[DFT-r2SCAN] PrNdO2S in P3m1: electron DOS effective mass = 1.0 m₀, CB effective density of states at 300 K = 2.7e+19 cm⁻³, energy distance from the lowest conduction band to the next = 2.05 eV, hole effective mass = 1.3 m₀, hole DOS mass m_dh = 2.8 m₀, effective density of states in the valence band at 300 K = 1.2e+20 cm⁻³
[DFT-r2SCAN] ordered Rb₃.₅Na₀.₅ZnO₃ in P1̄, #2: electron DOS effective mass = 0.39 m₀, CB effective density of states at 300 K = 6.2e+18 cm⁻³, energy distance from the lowest conduction band to the next = 1.42 eV, hole effective mass = 27 m₀, hole DOS mass m_dh = 20 m₀, effective density of states in the valence band at 300 K = 2.3e+21 cm⁻³
[r²SCAN+rVV10] silver(I) cyanide in R3m, #160: electron DOS effective mass = 1.1 m₀, CB effective density of states at 300 K = 3.1e+19 cm⁻³, energy distance from the lowest conduction band to the next = 0.00 eV, hole effective mass = 1.5 m₀, hole DOS mass m_dh = 2.3 m₀, effective density of states in the valence band at 300 K = 8.7e+19 cm⁻³
[DFT-r2SCAN] rock-salt copper monobromide: electron DOS effective mass = 0.72 m₀, CB effective density of states at 300 K = 1.5e+19 cm⁻³, hole effective mass = 0.85 m₀, hole DOS mass m_dh = 6.8 m₀, effective density of states in the valence band at 300 K = 4.5e+20 cm⁻³, ΔE(VB1–VB2) = 0.00 eV; vs measured: CuBr (F-43m): hole mass = 1.4 m_e (from emission band temperature shift, exciton-electron collision emission)
[DFT-r2SCAN] O₅PaU in C2/c, #15: electron DOS effective mass = 4.8 m₀, CB effective density of states at 300 K = 2.6e+20 cm⁻³, energy distance to the next-lowest conduction band with the same spin orientation = 0.06 eV, hole DOS mass m_dh = 39 m₀, effective density of states in the valence band at 300 K = 6.2e+21 cm⁻³, energy separation to the next valence band of the same spin = 0.00 eV
[r²SCAN+rVV10] C8H8HoNO9 in P-1: electron DOS effective mass = 8.6 m₀, CB effective density of states at 300 K = 6.4e+20 cm⁻³, energy distance from the lowest conduction band to the next = 0.09 eV, hole effective mass = 38 m₀, hole DOS mass m_dh = 13 m₀, effective density of states in the valence band at 300 K = 1.2e+21 cm⁻³
[r²SCAN+rVV10] MoSe₄V in P6̄m2, #187: electron DOS effective mass = 4.5 m₀, CB effective density of states at 300 K = 2.4e+20 cm⁻³, energy distance to the next-lowest conduction band with the same spin orientation = 1.00 eV, separation between the spin-up and spin-down conduction band minima = 0.04 eV, hole effective mass = 1.3 m₀, hole DOS mass m_dh = 1.2 m₀
[DFT-r2SCAN] perovskite sodium trifluorozincate: electron DOS effective mass = 0.50 m₀, CB effective density of states at 300 K = 8.9e+18 cm⁻³, energy distance from the lowest conduction band to the next = 2.49 eV, hole effective mass = 1.9 m₀, hole DOS mass m_dh = 6.0 m₀, effective density of states in the valence band at 300 K = 3.7e+20 cm⁻³
[r²SCAN+U] Cs₂Mo₃O₁₂U in P2/c, #13: electron DOS effective mass = 1.3 m₀, CB effective density of states at 300 K = 3.7e+19 cm⁻³, energy distance to the next-lowest conduction band with the same spin orientation = 0.00 eV, separation between the spin-up and spin-down conduction band minima = 0.10 eV, hole effective mass = 1.4 m₀, hole DOS mass m_dh = 1.9 m₀
[DFT-r2SCAN] Ba₃MoO₆ in P2₁/c, #14: electron DOS effective mass = 1.2 m₀, CB effective density of states at 300 K = 3.2e+19 cm⁻³, energy distance from the lowest conduction band to the next = 0.00 eV, hole effective mass = 4.9 m₀, hole DOS mass m_dh = 9.8 m₀, effective density of states in the valence band at 300 K = 7.7e+20 cm⁻³
[r²SCAN+rVV10] C₁₀H₁₆BrCuN₄S₂ in C2/c, #15: electron DOS effective mass = 4.6 m₀, CB effective density of states at 300 K = 2.5e+20 cm⁻³, energy distance from the lowest conduction band to the next = 0.08 eV, hole effective mass = 15 m₀, hole DOS mass m_dh = 16 m₀, effective density of states in the valence band at 300 K = 1.6e+21 cm⁻³
[r²SCAN+rVV10] C₁₆H₂₂O₁₄P₄Pr₂ in P1̄, #2: electron DOS effective mass = 2.9 m₀, CB effective density of states at 300 K = 1.2e+20 cm⁻³, energy distance from the lowest conduction band to the next = 0.30 eV, hole effective mass = 3.9 m₀, hole DOS mass m_dh = 5.4 m₀, effective density of states in the valence band at 300 K = 3.1e+20 cm⁻³
[DFT-r2SCAN] Sr3Cu2Sc2O5Se2 in I4/mmm: electron DOS effective mass = 0.35 m₀, CB effective density of states at 300 K = 5.3e+18 cm⁻³, energy distance from the lowest conduction band to the next = 0.53 eV, hole effective mass = 1.2 m₀, hole DOS mass m_dh = 3.6 m₀, effective density of states in the valence band at 300 K = 1.7e+20 cm⁻³
[DFT-r2SCAN] Hg₂Mo₂O₇ in P1̄, #2: electron DOS effective mass = 1.3 m₀, CB effective density of states at 300 K = 3.6e+19 cm⁻³, energy distance from the lowest conduction band to the next = 0.35 eV, hole effective mass = 2.2 m₀, hole DOS mass m_dh = 3.8 m₀, effective density of states in the valence band at 300 K = 1.9e+20 cm⁻³
[r²SCAN+rVV10] C20H19F in P-1: electron DOS effective mass = 3.7 m₀, CB effective density of states at 300 K = 1.8e+20 cm⁻³, energy distance from the lowest conduction band to the next = 0.24 eV, hole effective mass = 9.9 m₀, hole DOS mass m_dh = 10 m₀, effective density of states in the valence band at 300 K = 8.1e+20 cm⁻³
[r²SCAN+rVV10] C6H14Bi2I8N2O4S2 in P21: electron DOS effective mass = 3.5 m₀, CB effective density of states at 300 K = 1.6e+20 cm⁻³, energy distance from the lowest conduction band to the next = 0.01 eV, hole effective mass = 3.0 m₀, hole DOS mass m_dh = 2.9 m₀, effective density of states in the valence band at 300 K = 1.3e+20 cm⁻³
[r²SCAN+rVV10] Cl₆Fr₂Ru in Fm3̄m, #225: electron DOS effective mass = 12 m₀, CB effective density of states at 300 K = 9.9e+20 cm⁻³, energy distance to the next-lowest conduction band with the same spin orientation = 0.00 eV, separation between the spin-up and spin-down conduction band minima = 1.18 eV, hole effective mass = 16 m₀, hole DOS mass m_dh = 13 m₀
[r²SCAN+rVV10] ClLiSeSr in R3̄m, #166: electron DOS effective mass = 1.5 m₀, CB effective density of states at 300 K = 4.6e+19 cm⁻³, energy distance from the lowest conduction band to the next = 0.40 eV, hole effective mass = 2.1 m₀, hole DOS mass m_dh = 4.0 m₀, effective density of states in the valence band at 300 K = 2e+20 cm⁻³
[r²SCAN+rVV10] C₄₀H₂₄CuN₆O₆ in P1̄, #2: electron DOS effective mass = 9.1 m₀, CB effective density of states at 300 K = 6.9e+20 cm⁻³, energy distance to the next-lowest conduction band with the same spin orientation = 0.69 eV, separation between the spin-up and spin-down conduction band minima = 0.69 eV, hole effective mass = 4.2 m₀, hole DOS mass m_dh = 3.9 m₀
[r²SCAN+rVV10] Ca₂PbS₆U in R3, #146: electron DOS effective mass = 35 m₀, CB effective density of states at 300 K = 5.1e+21 cm⁻³, energy distance from the lowest conduction band to the next = 0.22 eV, hole effective mass = 1.2 m₀, hole DOS mass m_dh = 1.1 m₀, effective density of states in the valence band at 300 K = 2.8e+19 cm⁻³
[r²SCAN+rVV10] CH6N2O3 in Pbcn: electron DOS effective mass = 6.9 m₀, CB effective density of states at 300 K = 4.6e+20 cm⁻³, energy distance from the lowest conduction band to the next = 0.00 eV, hole effective mass = 4.9 m₀, hole DOS mass m_dh = 11 m₀, effective density of states in the valence band at 300 K = 9.7e+20 cm⁻³
[r²SCAN+rVV10] baria in P6₃/mmc, #194: electron DOS effective mass = 0.43 m₀, CB effective density of states at 300 K = 7e+18 cm⁻³, energy distance from the lowest conduction band to the next = 2.60 eV, hole effective mass = 1.4 m₀, hole DOS mass m_dh = 3.6 m₀, effective density of states in the valence band at 300 K = 1.7e+20 cm⁻³
[r²SCAN+rVV10] C₁₁H₈Br₂ in P1̄, #2: electron DOS effective mass = 2.9 m₀, CB effective density of states at 300 K = 1.2e+20 cm⁻³, energy distance from the lowest conduction band to the next = 0.17 eV, hole effective mass = 2.2 m₀, hole DOS mass m_dh = 2.1 m₀, effective density of states in the valence band at 300 K = 7.7e+19 cm⁻³
[DFT-r2SCAN] MgSnTeO6 in P-31c: electron DOS effective mass = 0.34 m₀, CB effective density of states at 300 K = 5.1e+18 cm⁻³, energy distance from the lowest conduction band to the next = 1.40 eV, hole effective mass = 5.1 m₀, hole DOS mass m_dh = 12 m₀, effective density of states in the valence band at 300 K = 1.1e+21 cm⁻³
[DFT-r2SCAN] AsO₅Pa in C2/c, #15: electron DOS effective mass = 32 m₀, CB effective density of states at 300 K = 4.5e+21 cm⁻³, energy distance from the lowest conduction band to the next = 0.00 eV, hole effective mass = 2.3 m₀, hole DOS mass m_dh = 8.3 m₀, effective density of states in the valence band at 300 K = 6e+20 cm⁻³
[r²SCAN+rVV10] Cs₂LaNpS₄ in P3̄m1, #164: electron DOS effective mass = 0.74 m₀, CB effective density of states at 300 K = 1.6e+19 cm⁻³, energy distance to the next-lowest conduction band with the same spin orientation = 0.31 eV, separation between the spin-up and spin-down conduction band minima = 0.15 eV, hole effective mass = 1.8 m₀, hole DOS mass m_dh = 1.5 m₀
[r²SCAN+U] CsF₈Rb₂U in I4̄m2, #119: electron DOS effective mass = 29 m₀, CB effective density of states at 300 K = 4e+21 cm⁻³, energy distance to the next-lowest conduction band with the same spin orientation = 0.00 eV, separation between the spin-up and spin-down conduction band minima = 0.71 eV, hole DOS mass m_dh = 22 m₀, effective density of states in the valence band at 300 K = 2.6e+21 cm⁻³
[r²SCAN+U] Cr₂NiO₂₄P₆V₃ in P1, #1: electron DOS effective mass = 15 m₀, CB effective density of states at 300 K = 1.5e+21 cm⁻³, energy distance to the next-lowest conduction band with the same spin orientation = 0.00 eV, separation between the spin-up and spin-down conduction band minima = 0.30 eV, hole DOS mass m_dh = 19 m₀, effective density of states in the valence band at 300 K = 2.1e+21 cm⁻³
[r²SCAN+U] Ba4ZrV3O12 in C2: electron DOS effective mass = 3.4 m₀, CB effective density of states at 300 K = 1.6e+20 cm⁻³, energy distance to the next-lowest conduction band with the same spin orientation = 0.07 eV, hole effective mass = 12 m₀, hole DOS mass m_dh = 10 m₀, effective density of states in the valence band at 300 K = 8.4e+20 cm⁻³
[DFT-r2SCAN] caesium hexafluorobismuthate in R3̄, #148: electron DOS effective mass = 1.3 m₀, CB effective density of states at 300 K = 3.8e+19 cm⁻³, hole effective mass = 20 m₀, hole DOS mass m_dh = 30 m₀, effective density of states in the valence band at 300 K = 4.1e+21 cm⁻³, ΔE(VB1–VB2) = 0.00 eV
[DFT-r2SCAN] BaAl(BO3)F2 in P-62c: electron DOS effective mass = 0.46 m₀, CB effective density of states at 300 K = 7.9e+18 cm⁻³, energy distance from the lowest conduction band to the next = 1.07 eV, hole effective mass = 5.4 m₀, hole DOS mass m_dh = 18 m₀, effective density of states in the valence band at 300 K = 2e+21 cm⁻³
[r²SCAN+rVV10] GeAs4Te7 in P-3m1: electron DOS effective mass = 0.75 m₀, CB effective density of states at 300 K = 1.6e+19 cm⁻³, energy distance from the lowest conduction band to the next = 0.06 eV, hole effective mass = 0.22 m₀, hole DOS mass m_dh = 0.77 m₀, effective density of states in the valence band at 300 K = 1.7e+19 cm⁻³